Simulation summary

Crystal; Space group; Case; Functional; Remark; Result
Ag5CuSn2; Pm; -1.5% uniaxial strain along [100]; SevenNet-0 (machine-learned potential); -; "total energy per atom referenced to zero strain 0.418 meV per atom; uniaxial stress (tension positive) -0.495 GPa"
Sn3Si2Ge5; No. 160; +0.8% uniaxial strain along [0001]; MACE-MPA-0 (machine-learned potential); -; "total energy per atom referenced to zero strain 0.427 meV per atom; uniaxial stress (tension positive) 0.662 GPa"
Ni4AgCuSn2; No. 166; -1.5% biaxial strain in the (10-10) plane; MACE-MPA-0 (machine-learned potential); -; "total energy per atom referenced to zero strain 2.314 meV per atom; half-trace of the in-plane stress tensor (compression negative) -1.642 GPa"
WTiV2O8; No. 12; +1.5% uniaxial strain along [100]; PET-OMat-S (machine-learned potential); -; "total energy per atom referenced to zero strain 0.978 meV per atom; uniaxial stress (tension positive) 1.981 GPa"
WMoSTe2Se; No. 31; +3.6% biaxial strain in the (010) plane; MACE-MPA-0+D3(BJ) (machine-learned potential); -; "total energy per atom referenced to zero strain 29.02 meV per atom; half-trace of the in-plane stress tensor (compression negative) 5.833 GPa"
YIn2N3; C2/c; -4.5% biaxial strain in the (001) plane, other dimensions held; PET-MAD-S 1.6 (machine-learned potential); -; "total energy per atom referenced to zero strain 75.66 meV per atom; half-trace of the in-plane stress tensor (compression negative) -22.87 GPa"
Pb2ZrTiO6; No. 25; +2.25% shear strain between [100] and [001]; DFT-PBE; -; "total energy per atom referenced to zero strain 0.039 meV per atom; shear stress 0.268 GPa"
Si2GeO6; No. 21; +2% biaxial strain in the (010) plane; DFT-PBEsol; -; "total energy per atom referenced to zero strain 6.255 meV per atom; half-trace of the in-plane stress tensor (compression negative) 3.535 GPa"
Ti2CGe MAX phase; -; -2.25% uniaxial strain along [0001]; DFT-PBE; doubtful: it includes the strain energy of another functional's geometry; total energy per atom referenced to zero strain 10.06 meV per atom
TiSi2O6; No. 5; -1% biaxial strain in the (100) plane; rigid-ion Morse (force field); -; "total energy per atom referenced to zero strain 0.490 meV per atom; half-trace of the in-plane stress tensor (compression negative) -0.557 GPa"
Fe7Co; No. 229; -2.4% biaxial strain in the (001) plane; EAM (force field); -; "total energy per atom referenced to zero strain 7.644 meV per atom; half-trace of the in-plane stress tensor (compression negative) -4.246 GPa"
Bi2Se3; No. 62; -0.8% biaxial strain in the (010) plane; GFN1-xTB (tight binding); -; "total energy per atom referenced to zero strain 0.969 meV per atom; half-trace of the in-plane stress tensor (compression negative) -0.769 GPa"